According to HISS, a sheet of NbTe2 (space group P63/mmc) (1 layer) has a calculated band gap of 0.0 eV. In the lab, bulk NbTe2 (phase not stated) shows a band gap of 0 eV (metallic, no gap).